Computed values

With DFT-PBEsol, we obtain for tetragonal Gd2Li2In in P4/mbm a lowest zone-center optical phonon frequency (negative if imaginary) of 54.78 cm⁻¹. With DFT (r2SCAN), we obtain for rhombohedral Sc4RhCu2In in R-3m (+1.5% shear strain between [0001] and [1-100]) a density of states N(E) averaged over approximately E_F ± 0.2 eV of 0.606 states/eV per atom, an E_strain of 0.506 meV/atom and a τ of 0.582 GPa. With MACE-MPA-0 (machine-learned potential), we obtain for cubic Rh3Ga in Fm-3m (remark: without LO-TO splitting) a highest phonon wavenumber at q = 0 (without LO–TO splitting) of 166 cm⁻¹. Calculations on rhombohedral Ca4Se3 in R-3m with rev-vdW-DF2 yield a formation energy of -1.76 eV/atom. With rVV10, we obtain for monoclinic C3H6N6O5 in P21/c (at 3 GPa) (remark: doubtful) an electron effective mass m* of 5.64 m₀. With PET-OMat-S (machine-learned potential), we obtain for monoclinic Y2Cr2Si3 in C2/m a Voigt–Reuss–Hill shear modulus of 31.42 GPa, a Hill-averaged Young's modulus of 84.49 GPa, a ν_H of 0.345, a polycrystalline longitudinal sound velocity of 5.378 km/s, a transverse sound velocity v_t of the polycrystalline aggregate of 2.619 km/s and a Debye temperature Θ_D from the average sound velocity of 328.5 K. With DFT-PBEsol, we obtain for cubic Zr5SnN8 in F-43m a ν_H of 0.310, a polycrystalline longitudinal sound velocity of 7.362 km/s, a transverse sound velocity v_t of the polycrystalline aggregate of 3.866 km/s and a Debye temperature Θ_D from the average sound velocity of 542.3 K. With DFT (LDA), we obtain for cubic Zn6InO8 in Fm-3m (on the lattice of Cu6InO8) (remark: doubtful: the average over energy may be far from the value at the Fermi level itself, and can even change the other way) a density of states N(E) averaged over approximately E_F ± 0.4 eV of 0.298 states/eV per atom. With HSE06+BSE, we obtain for orthorhombic ordered In0.5Ga0.25Al0.25N in Amm2 (+1% uniaxial strain along [100], other dimensions held) a 50th-percentile optical transition energy of 6.076 eV. With DFT-PBEsol, we obtain for Mn2CuAl2Ga in I4/mmm a density of states N(E) averaged over approximately E_F ± 0.4 eV of 0.455 states/eV per atom and a maximum spin magnetic moment on a single atom of 2.272 Bohr magnetons. Calculations on cubic iron disilicide in Fm-3m with DFT (r2SCAN) yield a density of states N(E) averaged over approximately E_F ± 0.2 eV of 0.839 states/eV per atom and an average Fermi velocity of 4.361 10⁵ m/s. With MACE-MPA-0 (machine-learned potential), we obtain for Pb2Cd2SnSe5 in P-1 (P-1 order with 60% unlike pairs) a Voigt–Reuss–Hill shear modulus of 19.28 GPa, a Hill-averaged Young's modulus of 50.31 GPa, a highest phonon frequency at q = 0 for the cell used in the calculation of 144.4 cm⁻¹, a configurational energy (C2/m ordering taken as zero) of -3.971 meV/atom, a ν_H of 0.305 and a polycrystalline longitudinal sound velocity of 3.111 km/s.